tetragonal KO2 [I4/mmm] by r²SCAN → spin magnetic moment μ_S on the oxygen atom 0.34 Bohr magnetons
tetragonal CsO₂ by revTPSS → spin magnetic moment μ_S on the oxygen atom 0.30 Bohr magnetons